Computed values

dried amorphous SiO2, with strained, exposed Si and 1.4 free OH per nm², N atom (in C2H6N; bonded to 2 C, and to Si of the surface) of reacted Ta(NMe2)5 (split into C8H24N4Ta (on O) and C2H6N (on Si)), coverage 0.69 per nm²; r2SCAN ΔSCF on r2SCAN+rVV10 geometries (remark: not checked against measurements; one small patch, and a learned potential made the glass; the surface is metastable, as it has a lower form; other products may be lower); ΔBE(N 1s) referenced to N with 2 C neighbors and one Ta neighbor in gaseous Ta(NMe2)5, 5-atom average 1.61 eV; initial-state component of the N 1s core-level shift (CLS) with respect to N bonded to 2 C and Ta in the free Ta(NMe2)5 molecule, averaged over the 5 such atoms 1.49 eV; relaxation contribution to the N 1s BE shift relative to N bonded to 2 C and Ta in the free Ta(NMe2)5 molecule, a mean over 5 such atoms 0.12 eV
ZrSiO4 (I4_1/amd, No. 141), N_O-P_Si complex, charge 0, atom: N with 1 P at 1.56 Å and 2 Zr at 2.12 to 2.23 Å, part of the defect; r2SCAN ΔSCF (remark: such values missed their lab check); N 1s XPS chemical shift vs. N on the O site (q = -1) 1.18 eV; initial-state N 1s binding-energy shift with respect to the N_O defect with charge -1 1.00 eV; final-state relaxation contribution to the N 1s BE shift (reference: N on the O sublattice at charge -1) 0.18 eV
Ru(0001) with 1 ML of H in fcc sites, N atom (bonded to 2 C and Al) of intact adsorbed Al(NMe2)3, surface coverage 0.99 nm⁻²; PBEsol ΔSCF on r2SCAN+rVV10 geometries (remark: not checked against measurements; a bond of the surface opens; the hole is probably overscreened in this small cell); core-level N 1s binding-energy shift (relative to N bonded to 2 C and Al in gaseous Al(NMe2)3, after adding the adsorbate-free surface's work function) -1.08 eV
β-Ga2O3, N_O-S_O complex, charge -1, on the O site with 4 Ga at 1.87 to 2.07 Å and the O site with 3 Ga at 1.84 to 1.94 Å, atom: N with 4 Ga at 1.85 to 1.99 Å, part of the defect; PBEsol ΔSCF on r2SCAN geometries (remark: such values missed their lab check); N 1s XPS chemical shift vs. N on the O site (q = -1) 0.03 eV
bare monoclinic ZrO2(-111), N atom (bonded to 2 C and Si, and to Zr of the surface) of intact adsorbed SiH2(NEt2)2, coverage 0.75 per nm²; HSE06 ΔSCF on r2SCAN+rVV10 geometries (remark: not checked against measurements); N 1s core-level shift (CLS) vs. N bonded to 2 C and Si in gas-phase BDEAS 0.09 eV
adsorbate-free Co(0001), N atom (bonded to 3 H, and to Co of the surface) of intact adsorbed NH3, surface coverage 1.19 nm⁻²; RPBE ΔSCF on r2SCAN+rVV10 geometries (remark: not checked against measurements); N 1s BE shift from N with 3 bonded H neighbors in NH3 vapor (WF of the adsorbate-free surface added) -0.76 eV
bare α-Al2O3(0001), N atom (bonded to 2 C and Si, and to Al of the surface; one of 2 alike) of intact adsorbed SiH2(NMe2)2, coverage 0.73 per nm²; PBEsol ΔSCF on r2SCAN+rVV10 geometries (remark: not checked against measurements; partly dissociated, with a bond stretched by over 18%; a bond of the surface opens); core-level N 1s binding-energy shift (relative to N bonded to 2 C and Si in gaseous SiH2(NMe2)2) -0.24 eV
adsorbate-free Ta(110), N atom (bonded to 2 C and Si, and to Ta of the surface; one of 2 alike) of intact adsorbed SiMe2(NMe2)2, surface coverage 0.81 nm⁻²; r2SCAN ΔSCF on r2SCAN+rVV10 geometries (remark: not checked against measurements; at best metastable, as a reacted form is lower); work-function-corrected N 1s BE shift (adsorbate-free surface Φ added) relative to N bonded to 2 C and Si in gas-phase Me2Si(NMe2)2 1.22 eV; initial-state part of the N 1s shift (relative to N bonded to 2 C and Si in gaseous SiMe2(NMe2)2, after adding the adsorbate-free surface's work function) 3.56 eV; final-state (screening) part of the N 1s shift (relative to N bonded to 2 C and Si in gaseous SiMe2(NMe2)2, after adding the adsorbate-free surface's work function) -2.34 eV
OH-terminated m-HfO2(001) (7.6 bridging OH nm⁻²), N atom (in C11H24HfN3; bonded to 2 C and Hf; accepting an H bond from O) of reacted HfCp(NMe2)3 (turned into C11H24HfN3 (with H from the slab, on Hf and O)), surface coverage 0.95 nm⁻²; PBEsol ΔSCF on r2SCAN+rVV10 geometries (remark: not checked against measurements; other products may be lower); N 1s binding-energy shift relative to gas-phase HfCp(NMe2)3 (N bonded to 2 C and Hf), averaged over 3 atoms of this kind 0.43 eV
bare Ge(100), with buckled dimers (p(2×2)), N atom (in C6H14N; bonded to 2 C, and to Ge of the surface) of the adsorbed product of the step SiH3(NiPr2) → SiH3* + NiPr2*, coverage 0.78 per nm²; PBEsol ΔSCF on r2SCAN+rVV10 geometries (remark: not checked against measurements; the product may have lower forms); ΔE_B(N 1s) relative to gaseous SiH3(NiPr2) (reference N bound to 2 C and Si) -1.36 eV
clean cubic TaN(100) in a distorted geometry, N atom (bonded to C and N, and to Ta of the surface) of intact adsorbed benzotriazole, surface coverage 0.65 nm⁻²; r2SCAN ΔSCF on r2SCAN+rVV10 geometries (remark: not checked against measurements; the thin slab distorts; the surface is metastable, as it has a lower form; the slab is probably too thin, so it may be 0.4 eV off); core-level N 1s binding-energy shift (relative to N bonded to N and C in gaseous benzotriazole, after adding the adsorbate-free surface's work function) -3.11 eV; initial-state part of the N 1s shift (relative to N bonded to N and C in gaseous benzotriazole, after adding the adsorbate-free surface's work function) -0.13 eV; final-state (screening) part of the N 1s shift (relative to N bonded to N and C in gaseous benzotriazole, after adding the adsorbate-free surface's work function) -2.98 eV
bare Cu(111), N atom (in C6H18N3Sn; bonded to 2 C and Sn, and to Cu of the surface) of reacted Sn(NMe2)4 (split into C6H18N3Sn (on Cu) and C2H6N (on Cu)), coverage 0.67 per nm²; PBEsol ΔSCF on r2SCAN+rVV10 geometries (remark: not checked against measurements; other products may be lower); vacuum-referenced N 1s binding-energy shift (using the adsorbate-free surface work function) relative to N bonded to 2 C and Sn in gaseous Sn(NMe2)4 -0.54 eV